DFT results

formula; space group; system; theory; result
HgIn2Te4; R3; (21-31) surface; r2SCAN meta-GGA; E_surf 0.31 J/m2
Mg₅CdS₆; C2/m; -; a model fitted to full electron-phonon transport (PBEsol, on bands fitted to HSE06's); p-type PF_max (averaged over directions, model fitted to full electron-phonon matrix elements) 2.9 μW/(cm K²)
ThMo₆Se₈; R3̄; gap: HSE06, wavelength: 1550, thickness: 500; r²SCAN+rVV10 with independent particles and HSE06's gap, at 1550 nm; "refractive index at 1550 nm (for photon energies below the direct gap) 4.10; birefringence at 1550 nm (if below the direct band gap) 0.313"
(0001) Sb₂TeS₂ surface; R3m; -; r²SCAN+rVV10; E_surf 0.20 J/m2